PET-OMAD-S (machine-learned potential) run on AlLi in I4₁/amd, neutral Al_Li, under -0.75% of biaxial strain in the (001) plane, 32-atom cell, Al-rich finished: formation energy E_f = 0.8 eV
DFT (PBEsol) run on AlGa₂As₂Sb in P3m1, Se_As (next to 3 Al and 1 Ga), 1 in 8 finished: computed HOMO-LUMO gap = 0.000 eV
DFT (r2SCAN) run on AlSb in F-43m, neutral Sb_Al, 32-atom cell, Sb-rich (remark: doubtful: it includes the strain energy of another functional's geometry) finished: formation energy E_f = 1.4 eV
DFT (PBEsol) run on MnAl in P4/mmm, (110) surface, 7.7 Å film finished: WF = 4.6 eV
DFT (PBEsol) run on Na₂SeO₄ in Fddd, neutral V_O, 28-atom cell, from the pure elements finished: formation energy E_f = 1.4 eV
DFT (PBE) run on Zn₅Mg₃O₈ in Amm2, neutral V_O (site 5 of 5), 32-atom cell, from the pure elements (remark: doubtful: it includes the strain energy of another functional's geometry) finished: formation energy E_f = 3.8 eV
rev-vdW-DF2 run on WMo in Cmmm, (010) surface, 4.4 Å film finished: surface energy γ = 3.2 J/m²
optB88-vdW run on B2 NiAl in Pm-3m finished: average DOS within approximately ±0.4 eV of the Fermi level = 0.416 states/eV per atom
MACE-MPA-0 (machine-learned potential) run on SnSeS, nanosheet finished: formation energy from the elements = -0.4 eV per atom
DFT (PBEsol) run on Sn₄PbSe₅ in I4/mmm finished: volume per atom = 27 Å³ per atom
DFT-LDA run on NaSn2As2 in R-3m, Ge substituting for As, 1 in 14 (remark: doubtful: it includes the strain energy of another functional's geometry) finished: substitution energy = 1.0 eV
DFT (PBE) run on Si₅GeN₈ in Pm, neutral V_N (site 2 of 8), 28-atom cell, from the pure elements (remark: doubtful: it includes the strain energy of another functional's geometry) finished: formation energy E_f = 4.9 eV
DFT (PBEsol) run on ZnTa2O6 in C2, (001) surface, 17.5 Å film finished: mean distance to the closest neighbouring atom = 1.872 Å, separation of the film's two opposite outermost atomic planes = 17.33 Å, shortest interatomic distance = 1.788 Å
SevenNet-0+D3(BJ) (machine-learned potential) run on Mo₄S₅Se₃ in P3m1, Fe_Mo (site 1 of 4), 1 in 12 finished: substitution energy = 2.1 eV
PBEsol+D3(BJ) run on ZnMgO₂ in Cm finished: computed maximum gap around the Fermi energy = 1.697 eV, computed HOMO-LUMO gap = 1.697 eV; vs lab value: Mg0.5Zn0.5O (alloy): band gap 4.5 eV (film, metastable solid solution)
DFT (r2SCAN) run on Pd₃Rb₂Te₄ in Fddd finished: volume per atom = 32 Å³ per atom
DFT (PBE) run on NbTi₂Mn₃P₆ in P-31m finished: formation energy from the elements = -0.8 eV per atom
DFT (PBE) run on CdTi₂ in I4/mmm, (110) slab, 8.1 Å film finished: average DOS within approximately ±0.2 eV of the Fermi level = 1.397 states/eV per atom
DFT-LDA run on MoW₂S₄Se₂ in Cm finished: computed maximum gap around the Fermi energy = 0.771 eV, computed HOMO-LUMO gap = 0.771 eV
HSEsol run on Hg2ZnTe3 in Imm2, (010) surface, 13.8 Å film finished: computed bandgap = 1.2 eV
DFT (PBEsol) run on Co₂Ru in C2/m finished: magnetic moment = 0.8 μ_B/atom
rSCAN run on tetragonal TiBaO₃ in P4mm, neutral V_Ba, 30-atom cell (remark: doubtful) finished: net μ_spin per cell = 2 Bohr magnetons
DFT (r2SCAN) run on NbTaCN in Pmm2, neutral Oᵢ, 32-atom cell finished: maximum host-atom displacement = 0.201 Å
MS2 run on In₂CdO₄ in I4₁/amd, Zr_In, 1 in 8 finished: computed maximum gap around the Fermi energy = 1.141 eV, computed HOMO-LUMO gap = 0.000 eV